Computed values

At the HSE06 level, rhombohedral InK$_2$CsBr$_6$ in R3, No. 146 shows a theoretical least direct gap of 4.24 eV and a theoretical band gap with spin-orbit coupling of 4.02 eV.